Calculated properties

[hybrid DFT (HSE06)] 4H-CSi, B interstitial, 4H polytype, charge +2, spin 1/2, about C3v symmetry, nucleus: C with 4 Si at 1.87 to 1.90 Å, 4.49 Å from the atom with the most spin, mean of 3 alike: ¹³C hyperfine tensor eigenvalue with the smallest absolute value = 9.37 MHz, A(¹³C) principal value (second largest in magnitude) = 9.46 MHz, largest-magnitude principal value of the ¹³C hyperfine tensor = 12.4 MHz, core-polarization contribution to the ¹³C isotropic hyperfine coupling constant = -0.80 MHz
[hybrid DFT (HSE06)] cubic diamond (C), H-N pair (H_i–N_C), charge +1, spin 1/2, about C3v symmetry, nucleus: C with 4 C at 1.53 to 1.56 Å, 2.53 Å from the atom with the most spin, mean of 6 alike: ¹³C hyperfine tensor eigenvalue with the smallest absolute value = 5.36 MHz, A(¹³C) principal value (second largest in magnitude) = 5.61 MHz, largest-magnitude principal value of the ¹³C hyperfine tensor = 8.57 MHz, core-polarization contribution to the ¹³C isotropic hyperfine coupling constant = -0.54 MHz
[hybrid DFT (HSE06)] diamond cubic Si in Fd-3m, interstitial C next to interstitial F, charge 0, spin 1/2, about Cs symmetry, nucleus: C with 3 Si at 1.79 to 1.87 Å, part of the defect and with the most spin (remark: sensitive to the k-mesh): ¹³C hyperfine tensor eigenvalue with the smallest absolute value = 7.81 MHz, A(¹³C) principal value (second largest in magnitude) = 8.32 MHz, largest-magnitude principal value of the ¹³C hyperfine tensor = 162 MHz, core-polarization contribution to the ¹³C isotropic hyperfine coupling constant = -60.4 MHz
[hybrid DFT (HSE06)] α-quartz O2Si, vacancy-C pair (v_Si–C_Si), charge -3, spin 1/2, about C1 symmetry, nucleus: C with 3 O at 1.20 to 1.35 Å, part of the defect, 6.07 Å from the atom with the most spin (remark: HSE06, which gave the structure, may spread the hole too far): ¹³C hyperfine tensor eigenvalue with the smallest absolute value = -0.04 MHz, A(¹³C) principal value (second largest in magnitude) = -0.09 MHz, largest-magnitude principal value of the ¹³C hyperfine tensor = 0.13 MHz, core-polarization contribution to the ¹³C isotropic hyperfine coupling constant = 0.00 MHz
[hybrid DFT (HSE06)] beta-N4Si3, C-C pair (C_Si–C_Si), charge -1, spin 1/2, about C1 symmetry, nucleus: C with 3 N at 1.45 to 1.47 Å, part of the defect and with the most spin (remark: this charge is never the stable one): ¹³C hyperfine tensor eigenvalue with the smallest absolute value = 183 MHz, A(¹³C) principal value (second largest in magnitude) = 183 MHz, largest-magnitude principal value of the ¹³C hyperfine tensor = 404 MHz, core-polarization contribution to the ¹³C isotropic hyperfine coupling constant = -85.7 MHz
[hybrid DFT (HSE06)] monoclinic HfO2 in P21/c, No. 14, N-C pair (N_O–C_O), charge +2, spin 1/2, on the O site with 3 Hf at a mean 2.08 Å and the O site with 3 Hf at a mean 2.08 Å, about C1 symmetry, nucleus: C with 1 N at 1.24 Å and 2 Hf at 2.27 to 2.38 Å, part of the defect and with the most spin: ¹³C hyperfine tensor eigenvalue with the smallest absolute value = -20.6 MHz, A(¹³C) principal value (second largest in magnitude) = -21.8 MHz, largest-magnitude principal value of the ¹³C hyperfine tensor = 100 MHz, core-polarization contribution to the ¹³C isotropic hyperfine coupling constant = -45.0 MHz